{"formula": "L12 Pt3Zn", "sg": "Pm-3m", "case": "(221) surface", "xc": "r²SCAN", "workfunction [eV]": 5.0}
{"formula": "ruthenium telluride (Ru3Te8)", "sg": "R-3", "xc": "r²SCAN", "ΔH_f [eV atom⁻¹]": -0.2}
{"formula": "Sc4SeS3", "sg": "Cmmm", "xc": "r²SCAN", "mass density [g/cm3]": 4.01, "energy relative to the most stable decomposition products [meV per atom]": 32, "cohesive energy per atom [eV atom⁻¹]": 5.48, "electronic DOS g(E_F) [per eV per atom]": 0.46}
{"formula": "HgCdPCl", "sg": "Pmma", "xc": "r2SCAN+rVV10", "net magnetization [μB/atom]": 0.0}
{"formula": "hafnium tin oxide (Hf3SnO8)", "sg": "P2", "xc": "DD-RSH-CAM with spin-orbit coupling", "calculated energy band gap [eV]": 6.8}
{"formula": "Ga2Al4O8(O2)", "sg": "Pnnm", "case": "Mg on Al's site", "xc": "r2SCAN, against HSE06's band edges", "ionization energy of the deepest defect level, measured from the nearer band edge [eV]": 1.88, "acceptor transition level of the dopant relative to the valence-band maximum [eV]": 1.88}
{"formula": "scandium zirconium nitride (ScZr2N3)", "sg": "Immm", "case": "(010) surface plane", "xc": "GGA-PBEsol", "workfunction [eV]": 2.2}
{"formula": "scandium zirconium tungsten oxide (Sc7ZrW12O48)", "sg": "P1", "xc": "r²SCAN", "ΔH_f [eV atom⁻¹]": -2.8}